cubic LiCu2Ge (Fm-3m) by r2SCAN → density of states within about 0.2 eV of the Fermi level 0.225 states/eV per atom, mean Fermi velocity 11.04 10⁵ m/s, Drude plasma energy (mean over directions) 7.682 eV, resistivity times mean free path, ρλ (mean over directions) 9.414 10⁻¹⁶ Ω m²
chalcopyrite zinc silicon diarsenide by TASK → calculated band gap 1.96 eV; vs expt.: band gap = 1.7 eV (chalcopyrite, 300 K, direct)